{"compound": "CdSnO3", "space_group": "R32", "system": "+3% biaxial strain in the (0001) plane, other dimensions held", "method": "DFT (PBEsol)", "lowest optical phonon at the zone centre (negative if imaginary) [cm⁻¹]": 64.01}
{"compound": "tetragonal BaTiO3", "space_group": "P4mm, no. 99", "system": "+0.8% biaxial strain in the (100) plane", "method": "rigid-ion Morse (force field)", "remark": "doubtful", "energy relative to the unstrained cell [meV/atom]": 1.037, "mean in-plane stress, positive in tension [GPa]": 1.606}
{"compound": "barium ruthenium niobium oxide Ba2RuNbO6", "space_group": "P4/mmm, no. 123", "system": "+3% biaxial strain in the (001) plane", "method": "SevenNet-l3i5 (machine-learned potential)", "volume [Å³ per atom]": 14}
{"compound": "ordered Zr0.25Ti0.75O2", "space_group": "C222, no. 21", "method": "DFT (PBE)", "energy of formation [eV per atom]": -3.1}
{"compound": "Ru3AgS3", "space_group": "P63/m", "system": "on the lattice of Mo3AgS3", "method": "DFT (LDA)", "theoretical band gap [eV]": 0.0}
{"compound": "ordered AlSe0.5S0.5", "space_group": "R3m, no. 160", "system": "at 3 GPa", "method": "PBE+D3(BJ)", "volume [Å³ per atom]": 21}
{"compound": "aluminum scandium lutetium oxide Al2ScLuO6", "space_group": "P3m1, no. 156", "method": "SevenNet-l3i5 (machine-learned potential)", "energy of formation [eV per atom]": -3.1}
{"compound": "Cu-Zr compound CuZr", "space_group": "Cmcm, no. 63", "system": "+1.5% biaxial strain in the (100) plane", "method": "EAM (force field)", "remark": "doubtful: it relaxed to a cell whose proportions differ from the given one's by over 8%", "energy relative to the unstrained cell [meV/atom]": 4.456, "mean in-plane stress, positive in tension [GPa]": 2.661}